Computed values

Q: What does rev-vdW-DF2//r²SCAN+rVV10 give for HfCl4 adsorbed on a full inhibitor layer of (dimethylamino)trimethylsilane (bound by SiMe3(NMe2) → SiC5H14N* + ½ H2; 0.9 per nm²) on clean (010) surface of orthorhombic NiSi (Pnma, b < a and b < c) (supercell area of 1.13 nm²) (remark: not checked against measurements; the slab has a lower form)?
A: The molecular adsorption energy (negative if bound) is -1.39 eV.

Q: What does r²SCAN+rVV10 give for the reaction Si-H* + HfCl4 → Si-HfCl3* + HCl on 2×1-reconstructed Si(100) with both atoms of each dimer terminated by one H apiece (supercell area of 1.18 nm²) (remark: not checked against measurements)?
A: The reaction energy (from the separated reactants to the adsorbed products) is 1.03 eV, the reaction energy (from the separated reactants to the separated products) is 1.43 eV and the desorption energy of the gaseous product is 0.40 eV.

Q: What does r²SCAN+rVV10 give for the reaction CoCp(CO)2 → Co(C5H5)(CO)* + CO (CoCp(CO)2 = dicarbonyl(cyclopentadienyl)cobalt) on methylated a-SiO2 (SiOCH model) with 2.8 Si-CH3 and 1.4 OH per nm² (supercell area of 1.45 nm²) (remark: this method missed its lab check on barriers; one patch of a glass that a learned potential made; the slab may have a lower form)?
A: The activation barrier (from the adsorbed state) is 1.96 eV and the transition-state energy (relative to the separated reactants) is 1.21 eV.

Task: estimate the r²SCAN result for the Al_Mo-N_i pair in molybdenum (Im-3m) (108-site cell, d_pair = 2.37 Å, 2 host neighbors in common, CN(N–Mo) = 5).
Answer: change in the relaxation volume on pairing 0.4 Å³, largest displacement of a host atom 0.34 Å, Bader charge of Al 1.15 e, shortest Al-Mo distance 2.75 Å, displacement of Al off the lattice site 0.02 Å and Bader charge of N -1.57 e

Q: What does r²SCAN+rVV10//rev-vdW-DF2 give for an EtCp overlayer on the (111) face of nickel (A = 1.32 nm²) (remark: not checked against measurements)?
A: The mean formation energy per adsorbate (0.8 per nm², against CH4(g) and H2(g)) is 5.89 eV.

Q: What does HSE06 on r²SCAN geometries give for the antiphase domain boundary on (110) in zinc telluride (F-43m) (after a lateral shift from the ideal structure, 2% in-plane biaxial compressive strain) (remark: not checked against measurements)?
A: The fault energy is 1303 mJ/m².

Q: What does r²SCAN give for a Zn atom (bonded to 4 O; 2.52 Å from the defect) at an O vacancy holding two H (charge +2; as one H on metal and a hydroxyl; the missing O was bonded to 3 In and 1 Ga; nearest metals In at 2.1 Å, In at 2.2 Å, Ga at 2.3 Å, In at 2.4 Å and Ga at 3.4 Å) in amorphous InGaZnO4 (remark: not checked against measurements; a learned potential made the glass; without the cell's charged background, about 0.2 eV higher per unit of positive charge; with the core hole its sign may differ)?
A: The initial-state Zn 1s binding-energy shift (relative to its element's mean in the defect-free film) is -0.07 eV and the initial-state Zn 1s binding-energy shift (relative to the same atom without the defect) is -0.19 eV.

Task: estimate the rev-vdW-DF2 result for RhO(cod) adsorbed on Rh(211) (cod: 1,5-cyclooctadiene) (remark: this method missed its lab check).
Answer: formation energy (against Rh(s), CH4(g), H2O(g) and H2(g)) 6.17 eV

Task: estimate the LC-ωPBE-D3(BJ)/SMD//B3LYP-D4 result for the aqueous reaction H2O + H6O5Si3 (SMILES O[Si]1(O)O[SiH2]O[SiH2]O1) → Si(OH)3(OSiH2OSiH2OH) (undissociated molecules at 1 mol/L in pure water, no explicit solvent) (remark: checked against only a few measurements).
Answer: Gibbs energy of reaction at 25 °C 15.4 kJ/mol

Task: estimate the PBEsol result for K2Cu5Te5 (Cmcm) (r2SCAN structure, axes a < b < c) (remark: without dispersion, so weakly bound layers or chains may lie too far apart).
Answer: mean Fermi velocity 5.21 ×10⁵ m/s

Task: estimate the optB88-vdW//rev-vdW-DF2 result for the reaction Al(N(CH3)2)(Me-amd)* → Al(Me-amd)* + N(CH3)2* on Al-terminated θ-CuAl2(001) (Me-amd: N,N'-dimethylacetamidinate) (remark: this method puts whole depositions too far uphill).
Answer: reaction energy (each species adsorbed separately) 0.12 eV

Q: What does HSE06 give for Si_{i} in beta-trisilicon tetranitride (N↑ − N↓ equivalent to 1 μB at q = -3 and 0 μB at q = -4, higher-lying local minimum at q = -3) (remark: an unsure charge correction; such values missed their lab check)?
A: The emission width at 0 K (hole capture at charge -4) is 0.60 eV.

Task: estimate the RPBE//rev-vdW-DF2 result for Al(CH3)ClF adsorbed on the Al-terminated Al3Ti(110) surface (remark: the same calculation in rev-vdW-DF2 missed its lab check).
Answer: adsorption energy (negative if bound) -1.06 eV and formation energy (against Al(s), CH4(g), HCl(g), HF(g) and H2(g)) -2.72 eV

Q: What does r²SCAN+rVV10 give for the reaction SiMe2(nOct)(NMe2) → C12H28NSi* + H* (by C-H scission; SiMe2(nOct)(NMe2) = (dimethylamino)dimethyl(octyl)silane) on W (110), bare (supercell area of 1.48 nm²) (remark: crowded by its periodic images)?
A: The Bader charge of the reacting W atom at the transition state is 0.23 e, the Bader charge of the reacting C atom at the transition state is -1.01 e and the Bader charge of the reacting H atom at the transition state is -0.11 e.

Task: estimate the r²SCAN+rVV10 result for polar orthorhombic (space group No. 29) ZrO2 co-substituted with La (3.12% of cation sites) and Al (3.12% of cation sites) plus compensating O-site vacancies (1.56% of O sites) (zero stress, one Zr30LaAlO63 SQS supercell, coherent switching path through the t-phase) (remark: this method missed its lab check; real films switch at far lower fields).
Answer: intrinsic coercive field from the path's steepest slope (forward) 8.7 MV/cm and intrinsic coercive field from the path's steepest slope (backward) 6.1 MV/cm

Q: What does LAK give for NiAs-type rhodium monotelluride (r2SCAN-optimized geometry)?
A: The mean Fermi velocity is 6.79 ×10⁵ m/s.

Q: What does RPBE + dilute-defect thermodynamics give for Vac_{Re} in Al6Re (Cmcm) (remark: not checked against measurements)?
A: The effective formation energy at low temperature (stoichiometric crystal) is 1.08 eV.

Task: estimate the HSE06 + Boltzmann transport with a constant mean free path result for Hg4Ni (Im-3m) (r2SCAN-optimized geometry) (remark: the same calculation in r2SCAN missed its lab check).
Answer: apparent carrier density from the size of the mean Hall coefficient at 295 K 1.54 ×10²² cm⁻³ and Hall mobility at 295 K per nm of mean free path 1.78 cm²/(V s)

Q: What does LAK give for BPt2Y (P6222) (r2SCAN-optimized geometry)?
A: The product ρλ of resistivity and mean free path (constant mean free path, along a) is 80.9 ×10⁻¹⁶ Ω m², the product ρλ of resistivity and mean free path (constant mean free path, along c) is 44.8 ×10⁻¹⁶ Ω m² and the product ρλ of resistivity and mean free path (constant mean free path, from the conductivity's mean over directions) is 63.8 ×10⁻¹⁶ Ω m².

Q: What does r²SCAN give for a free-standing 0.65 nm thick (11-20) film of MoP (P-6m2) (4 atomic layers)?
A: The relaxed interlayer spacing (layers 1 and 2 from the top) is 1.543 Å, the relaxed interlayer spacing (layers 2 and 3 from the top) is 1.607 Å and the relaxed interlayer spacing (layers 3 and 4 from the top) is 1.543 Å.

Task: estimate the transition-state theory on rev-vdW-DF2//r²SCAN+rVV10 result for HfCl4 adsorbed on a full inhibitor layer of 3-hexyne (bound by hexyne + H* → C6H11*; 2.5 per nm²) on amorphous HfO2 with 6.7 OH/nm² (surface cell area 1.19 nm², p = 10 Pa) (remark: not checked against measurements; one patch of a glass that a learned potential made; with estimated vibrations).
Answer: log10 of the equilibrium fractional coverage by the intact molecule, ignoring reactions (250 °C) -3.5

Q: What does HISS give for Mg_{Hf} in ordered Hf0.5Zr0.5O2 (Pc) (total spin moment of 1 μB in the -1 charge state and 0 μB in the -2 charge state) (remark: one charge is never the lowest (negative U); the host also self-traps holes; such values missed their lab check)?
A: The vertical emission energy if radiative (hole capture at charge -2) is 0.15 eV and the vertical photoionization energy (hole release from charge -1) is 3.25 eV.

Q: What does HSE06 on r²SCAN geometries give for an O atom (bonded to 1 In and 3 Zn; 3.93 Å from the defect) at interstitial H (charge -1; as a hydroxyl; nearest metals Ga at 2.2 Å, Zn at 2.2 Å, Ga at 2.5 Å, Zn at 2.6 Å and In at 3.1 Å) in amorphous In-Ga-Zn-O (In:Ga:Zn = 4:2:3) (remark: such values missed their lab check; a learned potential made the glass; metals trap two of the electrons, and in HSE06 such forms are almost never as stable as charge +1; includes a lasting rearrangement of the glass)?
A: The quadrupole coupling C_Q of ¹⁷O is 2.64 MHz.

Q: What does PBE0-D3(BJ) give for the gas-phase reaction Te(NMe2)2 + H2O → Te(NMe2)(OH) + HNMe2 (remark: not checked against measurements)?
A: The reaction enthalpy at 298 K is 8.7 kJ/mol and the reaction entropy at 298 K and 1 bar is 35 J/(mol K).

Q: What does transition-state theory on r²SCAN+rVV10 give for the reaction Si-N + H2 → Si-H + H-N of one molecule with one Si-N bond in Si36N22C28H54 model of a-SiCN:H at 39 at% H (local environment of one bond chosen for a low-lying saddle point: length 1.75 Å, target Si attached to 2 N and 2 C, departing N attached to 1 H and 2 Si at 108° and 115° relative to the bond) (remark: not checked against measurements; the glass is a bond-switching model; the highest of 2 saddles; the attacked bond doesn't fully break; no tunnelling or back reaction)?
A: The log10 of the prefactor in s⁻¹ (including the zero-point term, 900 °C) is 9.1.

Q: What does ωB97M-V//ωB97X-D3(BJ) give for gaseous SiH3SiH2NCH(CH3)2 (remark: not checked against measurements)?
A: The adiabatic electron affinity is 2.05 eV.

Task: estimate the ωB97X-D3(BJ) result for the transition state of the gas-phase ligand exchange Ir(acac)(CO)2 + AlI3 → IrI(CO)2 + Al(acac)I2 (singlet path, step 1 of 2; acac: acetylacetonate).
Answer: Ir-O distance (bond that the reaction breaks) 2.09 Å, Ir-O Mayer bond order (bond that the reaction breaks) 0.48, Al-I distance (bond that the reaction breaks) 2.52 Å, Al-I Mayer bond order (bond that the reaction breaks) 0.89, Ir-I distance (bond that the reaction forms) 2.87 Å and Ir-I Mayer bond order (bond that the reaction forms) 0.34

Q: What does HSE06 on r²SCAN geometries give for the shifted antiphase boundary on (110) in GaAs (F-43m) (after sliding sideways from the ideal structure, repeated every 30 Å) (remark: not checked against measurements)?
A: The calculated band gap without the fault is 1.353 eV.

Q: What does HSE06 give for an O vacancy (charge +1; the missing O was bonded to 1 Ga and 3 Zn; nearest metals Zn at 1.7 Å, Zn at 1.9 Å, Zn at 2.2 Å, Zn at 2.9 Å and Ga at 2.9 Å) in amorphous In-Ga-Zn oxide (In:Ga:Zn = 1:3:6) (remark: not checked against measurements; a learned potential made the glass)?
A: The energy relative to the mean of the two neighbouring charge states (positive if this form is never stable) is 0.93 eV.

Task: estimate the r²SCAN result for interstitial Co in zinc-blende CdS (F-43m) (remark: a lower state may be missing).
Answer: unpaired electrons (charge +2) 3, unpaired electrons (charge +1) 2, local moment on the Co atom (charge +2, in its PAW sphere) 2.42 μB and local moment on the Co atom (charge +1, in its PAW sphere) 1.89 μB

Task: estimate the LAK ΔSCF on r²SCAN geometries result for an O atom (bonded to 3 Zr at 2.06 to 2.11 Å; 4.2 Å into the amorphous ZrO2 from the electrode's outer plane) in a stack of a-ZrO2 between two TiN(001) contacts (remark: atoms' shifts narrowly missed their lab check; one small model of the interface; the stack has a lower, rebuilt form; the oxide's binding energies are probably too high).
Answer: core-level O 1s binding energy (from the Fermi level, calibrated to one measured line) 531.17 eV

Q: What does r²SCAN give for pyrite-type osmium(IV) oxide (r2SCAN-optimized geometry)?
A: The ballistic conductance per area (across the (001) plane) is 0.510 ×10¹⁵ S/m², the ballistic conductance per area (across the (110) plane) is 0.504 ×10¹⁵ S/m² and the ballistic conductance per area (across the (111) plane) is 0.500 ×10¹⁵ S/m².